First-principles data

MnIr2Ga in P4/mmm
functional: r2SCAN-L
density of states within about 0.2 eV of the Fermi level: 0.478 states/eV per atom
spin polarisation near the Fermi level: 92.79 %
largest spin moment on one atom: 3.500 μB